Relaxed structures from a DFT study of In on Ge's site in GeSi3 (P-4m2)

They can include metastable forms and reference structures, such as a clean host or a free molecule. Learned potentials proposed many of the starting structures, and made any amorphous part.

A periodic cell (Ge11InSi36, charge -1), relaxed in r2SCAN:
48
Lattice="-3.8855 -7.7711 -5.4926 3.8855 -7.7711 5.4926 -7.7711 3.8855 5.4926" pbc="T T T"
Si -1.939 -9.743 -2.72
Si -5.825 -5.802 -2.727
Si -1.934 -5.785 -2.716
Si -1.94 -11.683 -1.4
Si -5.819 -7.77 -1.416
Si -1.931 -7.763 -1.427
Si -5.819 -3.874 -1.382
Si -1.913 -3.859 -1.386
Ge -0.02 -11.659 0.014
Ge -7.76 -7.773 -0.001
Ge -3.866 -7.757 -0.019
Ge -0.006 -7.77 -0.008
In -11.652 -3.888 0
Ge -7.75 -3.871 0.006
Ge -3.864 -3.88 0.003
Ge 0.013 -3.887 0.018
Si -3.878 -9.698 1.37
Si -0.012 -9.719 1.364
Si -7.78 -5.827 1.397
Si -3.884 -5.827 1.398
Si -0.01 -5.83 1.369
Si -7.783 -1.932 1.404
Si -3.877 -1.937 1.394
Si 0.014 -13.522 1.476
Si 0.007 -2.025 1.476
Si -5.804 -9.712 2.718
Si -1.944 -9.715 2.738
Si 1.91 -9.726 2.717
Si -5.834 -5.834 2.745
Si -1.943 -5.833 2.746
Si 1.911 -5.834 2.72
Si -5.826 -1.931 2.742
Si -1.943 -1.968 2.767
Si -5.734 -11.652 4.016
Si 1.87 -7.785 4.003
Si -5.852 -7.782 4.085
Si -1.969 -7.779 4.087
Si -5.832 -3.884 4.079
Si -1.97 -3.899 4.103
Si -5.821 0.012 4.085
Ge -3.909 -7.769 5.489
Ge -0.01 -7.781 5.457
Ge -3.903 -3.901 5.508
Ge -0.008 -3.893 5.489
Si 0.019 -5.851 6.869
Si -3.893 -5.839 6.903
Si -3.891 -1.947 6.893
Si -1.91 -5.828 8.213

A periodic cell (Ge11InSi36, charge +1), relaxed in r2SCAN:
48
Lattice="-3.8855 -7.7711 -5.4926 3.8855 -7.7711 5.4926 -7.7711 3.8855 5.4926" pbc="T T T"
Si -5.848 -5.825 -2.724
Si -1.953 -11.71 -1.406
Si -5.827 -7.783 -1.386
Si -1.933 -7.777 -1.402
Si -5.811 -3.875 -1.372
Si -1.931 -3.859 -1.388
Ge -3.87 -7.767 -0.021
Ge -7.739 -3.887 -0.002
Ge -3.864 -3.891 -0.003
Si -0.011 -9.754 1.38
Si -3.877 -9.717 1.366
Si -7.774 -5.839 1.402
Si -3.89 -5.839 1.4
Si -0.015 -5.825 1.383
Si -7.771 -1.939 1.401
Si -3.885 -1.946 1.4
Si 0.006 -13.529 1.544
Si 0.003 -2.038 1.541
Si -5.801 -9.726 2.696
Si -1.948 -9.737 2.721
Si -5.834 -5.842 2.736
Si -1.949 -5.837 2.731
Si -5.828 -1.945 2.734
Si -9.688 -5.856 2.774
Si -1.963 -1.967 2.771
Si -9.68 -1.926 2.772
Si -5.716 -11.666 4.017
Si 1.84 -7.798 4
Si -5.836 -7.801 4.071
Si -1.971 -7.791 4.076
Si -5.825 -3.897 4.08
Si -1.961 -3.92 4.11
Si -5.808 0.004 4.081
Ge -0.029 -7.8 5.442
Ge -7.78 -7.831 5.451
Ge -3.903 -7.785 5.466
Ge -7.765 -3.898 5.467
Ge -3.897 -3.906 5.491
Ge -0.003 -3.905 5.474
Ge -7.755 0.03 5.459
Ge -3.882 -0.012 5.495
Si -3.882 -5.853 6.89
Si 0.015 -5.865 6.864
Si -3.888 -1.965 6.893
Si -5.846 -5.861 8.179
Si -1.91 -5.844 8.191
Si -5.855 -1.954 8.187
In -3.885 -3.9 10.921

A periodic cell (Ge11InSi36, charge +1, atomic moments summing to 1 μB), relaxed in r2SCAN with forces of up to 0.19 eV/Å left:
48
Lattice="-3.8855 -7.7711 -5.4926 3.8855 -7.7711 5.4926 -7.7711 3.8855 5.4926" pbc="T T T"
Si -1.915 -9.734 -2.702
Si -5.852 -5.821 -2.724
Si -1.912 -5.797 -2.701
Si -1.948 -11.682 -1.38
Si -5.813 -7.778 -1.403
Si -1.927 -7.766 -1.403
Si -5.813 -3.878 -1.388
Si -1.923 -3.856 -1.376
Ge -0.012 -11.67 0.002
Ge -7.757 -7.773 -0.007
Ge -3.868 -7.754 -0.013
Ge -7.764 -3.879 0.017
Ge -3.871 -3.885 0.004
Si -3.88 -9.698 1.383
Si -0.021 -9.716 1.387
Si -7.77 -5.841 1.404
Si -3.889 -5.827 1.404
Si -0.022 -5.818 1.383
Si -7.773 -1.93 1.41
Si -3.876 -1.941 1.393
Si 0.019 -13.49 1.531
Si 0.025 -2.057 1.523
Si -5.828 -9.687 2.712
Si -1.954 -9.72 2.742
Si -5.832 -5.826 2.746
Si -1.95 -5.823 2.743
Si 1.911 -5.801 2.701
Si -5.82 -1.939 2.733
Si -1.954 -1.961 2.766
Si -5.681 -11.659 3.962
Si 1.84 -7.772 3.958
Si -5.845 -7.768 4.092
Si -1.976 -7.771 4.08
Si -5.828 -3.881 4.079
Si -1.968 -3.9 4.108
Si -5.809 -0.003 4.082
Ge -0.013 -7.793 5.444
Ge -3.901 -7.778 5.48
Ge -7.763 -3.88 5.484
Ge -3.906 -3.893 5.503
Ge -0.021 -3.882 5.494
Ge -7.747 0.013 5.481
Si -3.896 -5.84 6.89
Si 0.017 -5.848 6.861
Si -3.897 -1.945 6.89
Si -5.852 -5.86 8.193
Si -1.929 -5.855 8.193
In -3.89 -3.887 10.964

A periodic cell (Ge11InSi36, atomic moments summing to 0.5 μB), relaxed in r2SCAN:
48
Lattice="-3.8855 -7.7711 -5.4926 3.8855 -7.7711 5.4926 -7.7711 3.8855 5.4926" pbc="T T T"
Si -1.924 -9.735 -2.716
Si -5.839 -5.808 -2.72
Si -1.951 -11.69 -1.402
Si -5.822 -7.77 -1.398
Si -1.932 -7.765 -1.409
Si -5.813 -3.867 -1.376
Si -1.927 -3.852 -1.386
Ge -0.017 -11.682 -0.013
Ge -7.762 -7.774 0.004
Ge -3.868 -7.755 -0.015
Ge -7.743 -3.873 0.003
Ge -3.866 -3.879 0.006
Si -3.879 -9.7 1.371
Si -0.011 -9.732 1.376
Si -7.776 -5.827 1.399
Si -3.89 -5.827 1.402
Si -0.013 -5.817 1.379
Si -7.776 -1.93 1.402
Si -3.882 -1.934 1.399
Si 0.01 -13.519 1.518
Si 0.006 -2.026 1.515
Si -5.804 -9.712 2.71
Si -1.947 -9.718 2.732
Si -5.837 -5.831 2.745
Si -1.948 -5.83 2.74
Si 1.914 -5.83 2.709
Si -5.828 -1.933 2.741
Si -1.955 -1.961 2.773
Si -9.689 -1.909 2.778
Si -5.723 -11.653 4.017
Si 1.85 -7.785 4.004
Si -5.844 -7.786 4.08
Si -1.97 -7.778 4.083
Si -5.829 -3.884 4.082
Si -1.964 -3.904 4.106
Si -5.812 0.014 4.085
Ge -3.907 -7.77 5.479
Ge -0.023 -7.782 5.456
Ge -7.77 -3.884 5.481
Ge -3.899 -3.897 5.5
Ge -0.007 -3.89 5.485
Ge -7.757 0.021 5.482
Si -3.886 -5.839 6.895
Si 0.016 -5.848 6.869
Si -3.889 -1.952 6.894
Si -5.851 -5.844 8.196
Si -1.91 -5.83 8.205
In -3.884 -3.888 10.951

A periodic cell (Ge23InSi72, charge +1), relaxed in r2SCAN:
96
Lattice="7.7711 0 -10.9852 3.8855 11.6566 -5.4926 7.7711 3.8855 10.9852" pbc="T T T"
Si 9.729 7.759 -12.401
Si 9.728 11.671 -12.399
Si 13.597 11.658 -12.406
Ge 11.663 7.775 -10.997
Ge 11.657 11.659 -10.991
Si 7.781 5.839 -9.596
Si 11.661 5.826 -9.59
Si 7.799 9.704 -9.623
Si 11.668 9.714 -9.592
Si 15.532 13.58 -9.617
Si 7.778 2.027 -9.501
Si 9.714 5.835 -8.251
Si 9.714 9.711 -8.256
Si 9.72 1.981 -8.214
Si 13.606 9.708 -8.248
Si 13.602 13.594 -8.25
Si 5.969 11.602 -6.977
Si 5.82 3.898 -6.878
Si 9.734 3.908 -6.877
Si 5.849 7.761 -6.904
Si 9.715 7.777 -6.91
Si 13.605 7.768 -6.903
Si 9.755 11.647 -6.903
Si 13.616 11.651 -6.904
Ge 7.77 3.89 -5.494
Ge 11.667 3.894 -5.487
Ge 7.776 7.77 -5.5
Ge 11.648 7.781 -5.52
Ge 7.813 11.657 -5.5
Ge 11.682 11.659 -5.5
Ge 15.554 11.657 -5.505
Si 3.89 1.922 -4.093
Si 7.773 1.943 -4.094
Si 3.89 5.799 -4.084
Si 7.774 5.83 -4.09
Si 11.645 5.853 -4.117
Si 7.79 9.705 -4.095
Si 11.665 9.713 -4.106
Si 15.546 9.711 -4.097
Si 11.657 13.604 -4.101
Si 15.548 13.604 -4.113
Si 3.927 9.575 -4.02
Si 9.713 5.832 -2.757
Si 13.564 5.841 -2.786
Si 9.724 9.712 -2.758
Si 13.599 9.712 -2.761
Si 13.605 13.601 -2.766
Si 17.481 13.619 -2.762
Si 5.823 1.943 -2.748
Si 5.828 5.83 -2.75
Si 5.851 9.696 -2.728
Si 13.5 3.869 -1.509
Si 1.932 3.872 -1.397
Si 5.817 3.88 -1.4
Si 9.687 3.885 -1.415
Si 5.86 7.752 -1.381
Si 9.723 7.772 -1.412
Si 13.597 7.762 -1.416
Si 9.714 11.656 -1.416
Si 13.601 11.655 -1.418
Ge 3.873 3.889 -0.013
Ge 7.759 3.888 -0.015
Ge 11.624 3.894 -0.033
In 15.52 3.92 -0.027
Ge 7.796 7.763 0.009
Ge 11.656 7.772 -0.012
Ge 15.522 7.8 -0.009
Ge 7.757 11.647 -0.031
Ge 11.654 11.657 -0.014
Ge 15.549 11.664 -0.032
Si 3.88 1.943 1.397
Si 7.783 5.822 1.4
Si 11.665 5.828 1.385
Si 7.778 9.719 1.389
Si 11.659 9.716 1.391
Si 11.66 13.6 1.389
Si 5.825 1.942 2.732
Si 5.833 5.827 2.735
Si 9.725 5.827 2.738
Si 9.714 9.716 2.735
Si 13.597 9.715 2.73
Si 9.687 13.578 2.697
Si 13.627 13.574 2.695
Si 13.581 5.87 2.76
Si 5.828 3.885 4.079
Si 9.722 3.886 4.072
Si 9.715 7.771 4.083
Si 9.72 11.654 4.082
Ge 7.775 3.879 5.473
Ge 11.654 3.885 5.474
Ge 7.769 7.767 5.489
Ge 11.642 7.77 5.497
Ge 11.663 11.634 5.47
Si 7.762 5.813 6.886
Si 9.698 5.829 8.229
Si 9.715 9.716 8.225

A periodic cell (Ge23InSi72, atomic moments summing to 0.5 μB), relaxed in r2SCAN:
96
Lattice="7.7711 0 -10.9852 3.8855 11.6566 -5.4926 7.7711 3.8855 10.9852" pbc="T T T"
Si 9.714 9.71 -13.73
Si 9.717 7.756 -12.39
Si 9.723 11.665 -12.398
Si 13.593 11.656 -12.406
Ge 11.661 7.772 -10.991
Ge 11.657 11.658 -10.992
Si 7.777 5.849 -9.587
Si 11.66 5.829 -9.585
Si 7.791 9.708 -9.614
Si 11.664 9.718 -9.587
Si 15.532 13.583 -9.611
Si 7.778 2.038 -9.505
Si 5.857 9.698 -8.275
Si 9.715 9.716 -8.251
Si 5.821 1.976 -8.221
Si 9.721 1.978 -8.213
Si 9.717 5.836 -8.244
Si 13.606 9.71 -8.245
Si 13.602 13.596 -8.245
Si 5.951 11.628 -6.969
Si 5.82 3.9 -6.88
Si 9.736 3.908 -6.874
Si 5.838 7.77 -6.898
Si 9.711 7.782 -6.905
Si 13.604 7.772 -6.898
Si 9.752 11.654 -6.895
Si 13.617 11.655 -6.899
Ge 7.773 3.89 -5.494
Ge 11.669 3.898 -5.481
Ge 3.89 7.743 -5.498
Ge 7.774 7.772 -5.497
Ge 11.648 7.785 -5.516
Ge 7.812 11.656 -5.501
Ge 11.685 11.66 -5.496
Ge 15.556 11.658 -5.5
Si 3.896 1.938 -4.101
Si 7.774 1.945 -4.092
Si 3.887 5.806 -4.085
Si 7.772 5.833 -4.088
Si 11.647 5.86 -4.109
Si 7.78 9.713 -4.091
Si 11.664 9.717 -4.097
Si 15.547 9.716 -4.093
Si 11.659 13.606 -4.093
Si 15.551 13.607 -4.103
Si 3.913 9.596 -4.021
Si 1.945 5.823 -2.752
Si 9.713 5.831 -2.751
Si 13.569 5.841 -2.777
Si 9.721 9.711 -2.754
Si 13.603 9.709 -2.753
Si 13.607 13.6 -2.758
Si 5.829 1.942 -2.748
Si 5.829 5.827 -2.746
Si 5.844 9.687 -2.727
Si 13.501 3.878 -1.496
Si 1.932 3.876 -1.397
Si 5.816 3.883 -1.399
Si 9.687 3.887 -1.406
Si 5.855 7.756 -1.378
Si 9.721 7.773 -1.403
Si 13.603 7.766 -1.405
Si 9.713 11.656 -1.409
Si 13.6 11.657 -1.41
Ge 3.874 3.886 -0.007
Ge 7.755 3.886 -0.008
Ge 11.626 3.891 -0.025
In 15.526 3.907 -0.012
Ge 7.792 7.76 0.014
Ge 11.661 7.77 -0.005
Ge 15.532 7.803 0.005
Ge 7.755 11.648 -0.027
Ge 11.656 11.66 -0.006
Ge 15.547 11.661 -0.017
Si 3.881 1.944 1.401
Si 7.782 5.822 1.408
Si 11.666 5.828 1.395
Si 7.776 9.72 1.395
Si 11.659 9.718 1.398
Si 11.659 13.603 1.401
Si 5.826 1.941 2.739
Si 5.833 5.827 2.742
Si 9.726 5.824 2.743
Si 9.715 9.716 2.741
Si 13.6 9.717 2.738
Si 9.687 13.583 2.707
Si 5.83 3.887 4.088
Si 9.72 3.886 4.084
Si 9.717 7.772 4.088
Si 9.722 11.659 4.086
Ge 7.776 3.882 5.484
Ge 11.659 3.885 5.481
Ge 7.773 7.766 5.493
Ge 11.652 7.772 5.496
Si 7.767 5.821 6.896
Si 9.72 5.829 8.224

A periodic cell (Ge23InSi72, charge -1), relaxed in r2SCAN:
96
Lattice="7.7711 0 -10.9852 3.8855 11.6566 -5.4926 7.7711 3.8855 10.9852" pbc="T T T"
Si 9.714 9.687 -13.712
Si 9.701 7.758 -12.376
Si 9.717 11.657 -12.399
Si 13.582 11.651 -12.407
In 7.77 0.002 -10.986
Ge 7.771 3.917 -10.96
Ge 7.771 7.772 -10.986
Ge 11.659 7.768 -10.986
Ge 11.652 11.655 -10.985
Si 11.654 5.829 -9.578
Si 7.765 5.855 -9.577
Si 7.78 9.708 -9.607
Si 11.658 9.71 -9.583
Si 15.534 13.579 -9.605
Si 7.771 2.032 -9.511
Si 5.857 9.715 -8.261
Si 5.828 1.974 -8.216
Si 9.716 1.971 -8.217
Si 5.829 5.84 -8.229
Si 9.711 5.831 -8.234
Si 9.712 9.727 -8.247
Si 13.604 9.717 -8.241
Si 5.92 11.657 -6.963
Si 5.816 3.904 -6.882
Si 9.737 3.897 -6.873
Si 5.823 7.785 -6.892
Si 9.706 7.784 -6.911
Si 13.596 7.773 -6.899
Si 9.746 11.661 -6.887
Si 13.62 11.661 -6.897
Ge 3.896 0.003 -5.496
Ge 3.887 3.889 -5.491
Ge 7.774 3.89 -5.493
Ge 11.668 3.901 -5.469
Ge 3.885 7.743 -5.475
Ge 7.77 7.773 -5.495
Ge 11.642 7.786 -5.511
Ge 7.802 11.656 -5.506
Ge 11.686 11.66 -5.491
Ge 15.556 11.652 -5.488
Si 7.77 1.944 -4.09
Si 3.893 1.953 -4.109
Si 3.879 5.807 -4.086
Si 7.766 5.83 -4.087
Si 11.654 5.861 -4.098
Si 7.763 9.715 -4.091
Si 11.658 9.716 -4.09
Si 15.542 9.707 -4.084
Si 11.657 13.601 -4.087
Si 15.551 13.601 -4.092
Si 3.884 9.622 -4.024
Si 1.97 1.943 -2.765
Si 9.715 1.947 -2.751
Si 13.578 5.839 -2.761
Si 5.827 1.941 -2.749
Si 1.943 5.822 -2.738
Si 5.824 5.83 -2.741
Si 9.711 5.83 -2.748
Si 5.826 9.683 -2.73
Si 9.709 9.714 -2.749
Si 13.598 9.709 -2.74
Si 13.606 13.602 -2.749
Si 13.505 3.888 -1.475
Si 1.931 3.877 -1.4
Si 5.81 3.884 -1.406
Si 9.684 3.887 -1.397
Si 5.852 7.763 -1.38
Si 9.715 7.77 -1.401
Si 13.609 7.767 -1.394
Si 9.708 11.658 -1.407
Si 13.597 11.658 -1.403
Ge 3.873 3.885 0.002
Ge 7.744 3.885 -0.001
Ge 11.627 3.886 -0.014
Ge 7.786 7.76 0.022
Ge 11.66 7.773 0.002
Ge 7.749 11.647 -0.024
Ge 11.652 11.659 0
Si 3.877 1.938 1.402
Si 7.78 5.818 1.417
Si 11.667 5.825 1.402
Si 7.776 9.717 1.403
Si 11.66 9.716 1.406
Si 11.659 13.6 1.409
Si 5.822 1.946 2.744
Si 5.829 5.826 2.75
Si 9.688 13.598 2.721
Si 9.726 5.825 2.75
Si 9.716 9.722 2.751
Si 5.83 3.885 4.096
Si 9.721 3.884 4.093
Si 9.715 7.773 4.089
Si 9.723 11.667 4.09
Ge 7.776 3.886 5.495
Ge 7.77 7.766 5.492
Si 7.773 5.826 6.903

A periodic cell (Ge11InSi36, net moment 1 μB), relaxed in HSE06:
48
Lattice="-3.8855 -7.7711 -5.4926 3.8855 -7.7711 5.4926 -7.7711 3.8855 5.4926" pbc="T T T"
Si -1.919 -9.739 -2.711
Si -5.85 -5.806 -2.713
Si -1.946 -11.695 -1.397
Si -5.827 -7.77 -1.394
Si -1.934 -7.765 -1.41
Si -5.812 -3.865 -1.371
Si -1.921 -3.848 -1.382
Ge -7.768 -7.772 0.007
Ge -3.871 -7.756 -0.017
Ge -7.743 -3.873 0.003
Ge -3.863 -3.877 0.004
Si -3.869 -9.699 1.367
Si -0.018 -9.731 1.375
Si -7.774 -5.825 1.399
Si -3.888 -5.826 1.395
Si -0.02 -5.82 1.376
Si -7.773 -1.932 1.404
Si -3.878 -1.936 1.398
Si 0.004 -13.513 1.533
Si 0.002 -2.028 1.531
Si -5.796 -9.706 2.703
Si -1.946 -9.718 2.738
Si -5.833 -5.831 2.74
Si -1.952 -5.826 2.74
Si 1.91 -5.826 2.701
Si -5.824 -1.935 2.739
Si -1.962 -1.965 2.785
Si -9.686 -1.906 2.782
Si -5.713 -11.653 4.005
Si 1.837 -7.782 3.994
Si -5.838 -7.783 4.077
Si -1.977 -7.774 4.082
Si -5.827 -3.885 4.079
Si -1.967 -3.909 4.116
Si -5.811 0.013 4.08
Ge -7.778 -7.799 5.479
Ge -3.907 -7.772 5.485
Ge -0.031 -7.789 5.451
Ge -7.769 -3.886 5.474
Ge -3.903 -3.897 5.506
Ge -0.004 -3.889 5.486
Ge -7.751 0.025 5.485
Si 0.019 -5.853 6.858
Si -3.887 -5.84 6.897
Si -3.887 -1.949 6.895
Si -5.857 -5.846 8.192
Si -1.905 -5.835 8.197
In -3.884 -3.887 10.943

A periodic cell (Ge11InSi36, charge -1), relaxed in HSE06:
48
Lattice="-3.8855 -7.7711 -5.4926 3.8855 -7.7711 5.4926 -7.7711 3.8855 5.4926" pbc="T T T"
Si -1.935 -9.748 -2.717
Si -5.833 -5.798 -2.721
Si -1.932 -5.782 -2.712
Si -1.934 -11.688 -1.397
Si -5.822 -7.769 -1.414
Si -1.933 -7.764 -1.428
Si -5.816 -3.871 -1.376
Si -1.911 -3.854 -1.383
Ge -0.014 -11.655 0.018
Ge -7.762 -7.773 -0.001
Ge -3.868 -7.759 -0.021
In -11.653 -3.886 -0.001
Ge -7.751 -3.87 0.003
Ge -3.862 -3.876 0.005
Ge 0.016 -3.892 0.02
Si -3.871 -9.697 1.368
Si -0.017 -9.715 1.366
Si -7.78 -5.826 1.394
Si -3.889 -5.827 1.391
Si -0.017 -5.835 1.368
Si -7.782 -1.934 1.406
Si -3.872 -1.936 1.397
Si 0.009 -13.512 1.486
Si 0.006 -2.033 1.484
Si -5.797 -9.705 2.716
Si -1.945 -9.714 2.743
Si 1.909 -9.726 2.711
Si -5.836 -5.831 2.742
Si -1.951 -5.831 2.742
Si 1.909 -5.831 2.712
Si -5.824 -1.933 2.74
Si -1.945 -1.974 2.778
Si -5.727 -11.655 4.005
Si 1.858 -7.783 3.996
Si -5.85 -7.777 4.085
Si -1.975 -7.774 4.085
Si -5.83 -3.883 4.08
Si -1.967 -3.906 4.111
Si -5.821 0.009 4.085
Ge -3.91 -7.771 5.491
Ge -0.02 -7.787 5.453
Ge -7.777 -3.887 5.482
Ge -3.903 -3.898 5.511
Ge -0.001 -3.89 5.489
Si 0.023 -5.854 6.859
Si -3.89 -5.84 6.901
Si -3.886 -1.945 6.895
Si -1.904 -5.835 8.206

A periodic cell (Ge11InSi36, charge +1, net moment 2 μB), relaxed in HSE06:
48
Lattice="-3.8855 -7.7711 -5.4926 3.8855 -7.7711 5.4926 -7.7711 3.8855 5.4926" pbc="T T T"
Si -1.91 -9.732 -2.697
Si -5.842 -5.827 -2.725
Si -1.947 -11.688 -1.384
Si -5.819 -7.779 -1.394
Si -1.936 -7.768 -1.389
Si -5.817 -3.877 -1.394
Si -1.939 -3.852 -1.376
Ge -3.88 -7.76 -0.001
Ge -7.76 -3.884 0.03
Ge -3.881 -3.887 0.012
Si -3.882 -9.71 1.383
Si -0.018 -9.72 1.383
Si -7.769 -5.845 1.406
Si -3.892 -5.829 1.404
Si -0.023 -5.82 1.38
Si -7.768 -1.924 1.404
Si -3.877 -1.939 1.392
Si 0.035 -13.486 1.532
Si 0.034 -2.06 1.527
Si -5.838 -9.686 2.708
Si -1.952 -9.717 2.739
Si -5.832 -5.826 2.746
Si -1.952 -5.824 2.739
Si -5.82 -1.941 2.735
Si -1.954 -1.955 2.763
Si -9.672 -1.915 2.799
Si -5.667 -11.658 3.963
Si 1.848 -7.769 3.961
Si -5.834 -7.769 4.089
Si -1.962 -7.771 4.079
Si -5.831 -3.882 4.081
Si -1.96 -3.9 4.101
Si -5.816 -0.005 4.085
Ge -7.777 -7.784 5.481
Ge -3.89 -7.773 5.477
Ge -0.009 -7.782 5.461
In 3.859 -7.773 5.483
Ge -7.767 -3.882 5.481
Ge -3.901 -3.891 5.489
Ge -0.017 -3.883 5.488
Ge -7.758 0.012 5.476
Ge -3.88 -0.001 5.487
Si -3.899 -5.833 6.877
Si 0.019 -5.834 6.867
Si -3.902 -1.949 6.876
Si -5.854 -5.855 8.192
Si -1.939 -5.859 8.196
Si -5.862 -1.918 8.188

A periodic cell (Ge11InSi36, charge +1), relaxed in HSE06 with forces of up to 0.10 eV/Å left:
48
Lattice="-3.8855 -7.7711 -5.4926 3.8855 -7.7711 5.4926 -7.7711 3.8855 5.4926" pbc="T T T"
Si -5.855 -5.817 -2.712
Si -1.958 -11.698 -1.398
Si -5.825 -7.772 -1.374
Si -1.937 -7.765 -1.392
Si -5.814 -3.861 -1.371
Si -1.938 -3.843 -1.378
Ge -7.766 -7.775 0.011
Ge -3.871 -7.76 -0.01
Ge -7.733 -3.875 0
Ge -3.873 -3.88 0.002
Si -3.874 -9.71 1.375
Si -0.013 -9.745 1.385
Si -7.772 -5.826 1.402
Si -3.89 -5.828 1.402
Si -0.016 -5.807 1.386
Si -7.772 -1.925 1.4
Si -3.887 -1.935 1.401
Si 0.004 -13.51 1.571
Si 0.002 -2.027 1.564
Si -5.799 -9.71 2.697
Si -1.945 -9.721 2.727
Si -5.834 -5.83 2.737
Si -1.95 -5.821 2.731
Si -5.831 -1.932 2.734
Si -9.68 -5.844 2.782
Si -1.972 -1.952 2.779
Si -9.673 -1.914 2.783
Si -5.699 -11.656 4.01
Si 1.819 -7.783 4.006
Si -5.829 -7.787 4.074
Si -1.969 -7.774 4.079
Si -5.823 -3.884 4.08
Si -1.966 -3.908 4.113
Si -5.802 0.015 4.083
Ge -7.776 -7.828 5.449
Ge -3.898 -7.77 5.47
Ge -0.039 -7.782 5.456
Ge -7.763 -3.885 5.466
Ge -3.899 -3.897 5.495
Ge -0.009 -3.889 5.475
Ge -7.753 0.053 5.456
Si -3.885 -5.841 6.896
Si 0.015 -5.843 6.87
Si -3.889 -1.958 6.899
Si -5.849 -5.849 8.185
Si -1.909 -5.836 8.191
Si -5.858 -1.94 8.19
In -3.888 -3.885 10.913

A periodic cell (Ge11InSi36, charge +1), relaxed in DD-RSH-CAM:
48
Lattice="-3.8855 -7.7711 -5.4926 3.8855 -7.7711 5.4926 -7.7711 3.8855 5.4926" pbc="T T T"
Si -5.859 -5.822 -2.715
Si -1.957 -11.715 -1.407
Si -5.828 -7.782 -1.389
Si -1.932 -7.777 -1.408
Si -5.806 -3.869 -1.375
Si -1.93 -3.853 -1.389
Ge -3.87 -7.766 -0.023
Ge -7.735 -3.887 -0.004
Ge -3.863 -3.892 0
Si -0.016 -9.756 1.382
Si -3.87 -9.712 1.37
Si -7.773 -5.838 1.404
Si -3.894 -5.841 1.402
Si -0.021 -5.822 1.386
Si -7.768 -1.94 1.406
Si -3.884 -1.948 1.405
Si 0.002 -13.518 1.57
Si 0.001 -2.047 1.567
Si -5.796 -9.719 2.689
Si -1.946 -9.733 2.724
Si -5.836 -5.843 2.734
Si -1.954 -5.838 2.727
Si -5.826 -1.946 2.733
Si -9.681 -5.861 2.78
Si -1.972 -1.972 2.783
Si -9.673 -1.923 2.777
Si -5.701 -11.665 3.998
Si 1.823 -7.797 3.984
Si -5.832 -7.799 4.066
Si -1.975 -7.787 4.072
Si -5.824 -3.898 4.071
Si -1.963 -3.929 4.109
Si -5.802 0.003 4.073
Ge -7.777 -7.836 5.448
Ge -0.036 -7.803 5.443
Ge -3.904 -7.786 5.47
Ge -7.763 -3.897 5.463
Ge -3.9 -3.908 5.491
Ge -0.006 -3.9 5.477
Ge -7.748 0.035 5.456
Ge -3.881 -0.014 5.498
Si -3.88 -5.853 6.894
Si 0.017 -5.864 6.862
Si -3.886 -1.968 6.897
Si -5.849 -5.864 8.171
Si -1.906 -5.848 8.185
Si -5.858 -1.951 8.179
In -3.885 -3.901 10.918

A periodic cell (Ge11InSi36, net moment 1 μB), relaxed in DD-RSH-CAM:
48
Lattice="-3.8855 -7.7711 -5.4926 3.8855 -7.7711 5.4926 -7.7711 3.8855 5.4926" pbc="T T T"
Si -1.92 -9.74 -2.71
Si -5.85 -5.805 -2.712
Si -1.945 -11.696 -1.402
Si -5.827 -7.77 -1.399
Si -1.932 -7.764 -1.417
Si -5.812 -3.864 -1.375
Si -1.919 -3.847 -1.386
Ge -0.008 -11.685 -0.013
Ge -7.767 -7.772 0.007
Ge -3.87 -7.755 -0.019
Ge -7.743 -3.873 0.004
Ge -3.861 -3.878 0.005
Si -3.869 -9.698 1.371
Si -0.019 -9.731 1.377
Si -7.775 -5.825 1.404
Si -3.889 -5.826 1.401
Si -0.021 -5.821 1.38
Si -7.774 -1.931 1.41
Si -3.878 -1.935 1.404
Si 0.004 -13.509 1.541
Si 0.002 -2.032 1.538
Si -5.795 -9.705 2.702
Si -1.946 -9.718 2.738
Si -5.834 -5.831 2.74
Si -1.952 -5.826 2.74
Si 1.909 -5.825 2.7
Si -5.824 -1.934 2.739
Si -1.962 -1.966 2.786
Si -9.686 -1.904 2.784
Si -5.709 -11.653 3.997
Si 1.835 -7.783 3.985
Si -5.84 -7.783 4.073
Si -1.977 -7.774 4.077
Si -5.826 -3.885 4.073
Si -1.968 -3.91 4.112
Si -5.811 0.013 4.075
Ge -0.03 -7.79 5.45
Ge -3.908 -7.772 5.484
Ge -7.769 -3.886 5.474
Ge -3.904 -3.897 5.507
Ge -0.004 -3.889 5.486
Ge -7.749 0.024 5.486
Si 0.02 -5.854 6.862
Si -3.887 -5.841 6.903
Si -3.887 -1.949 6.901
Si -5.858 -5.848 8.189
Si -1.904 -5.835 8.196
In -3.884 -3.887 10.947

A periodic cell (Ge11InSi36, charge -1), relaxed in DD-RSH-CAM:
48
Lattice="-3.8855 -7.7711 -5.4926 3.8855 -7.7711 5.4926 -7.7711 3.8855 5.4926" pbc="T T T"
Si -1.934 -9.748 -2.715
Si -5.835 -5.797 -2.719
Si -1.931 -5.78 -2.71
Si -1.935 -11.689 -1.402
Si -5.821 -7.769 -1.42
Si -1.931 -7.763 -1.434
Si -5.815 -3.87 -1.38
Si -1.91 -3.852 -1.387
Ge -0.015 -11.656 0.018
Ge -7.762 -7.773 -0.001
Ge -3.867 -7.758 -0.022
In -11.653 -3.887 -0.001
Ge -7.75 -3.87 0.005
Ge -3.861 -3.876 0.006
Si -3.87 -9.696 1.372
Si -0.019 -9.716 1.369
Si -7.781 -5.826 1.399
Si -3.889 -5.827 1.397
Si -0.018 -5.835 1.372
Si -7.782 -1.933 1.411
Si -3.872 -1.935 1.402
Si 0.009 -13.509 1.496
Si 0.006 -2.036 1.494
Si -5.796 -9.703 2.714
Si -1.945 -9.715 2.743
Si 1.908 -9.728 2.709
Si -5.836 -5.831 2.743
Si -1.951 -5.832 2.743
Si 1.908 -5.83 2.71
Si -5.824 -1.933 2.74
Si -1.946 -1.975 2.78
Si -5.722 -11.654 3.995
Si 1.855 -7.784 3.986
Si -5.852 -7.777 4.08
Si -1.976 -7.774 4.079
Si -5.83 -3.883 4.074
Si -1.969 -3.907 4.107
Si -5.82 0.009 4.08
Ge -3.911 -7.771 5.491
Ge -0.019 -7.788 5.452
Ge -7.776 -3.887 5.48
Ge -3.904 -3.899 5.512
Ge -0.002 -3.89 5.49
Ge -7.754 -0.006 5.514
Si 0.024 -5.855 6.863
Si -3.89 -5.841 6.906
Si -3.887 -1.944 6.9
Si -1.903 -5.835 8.205
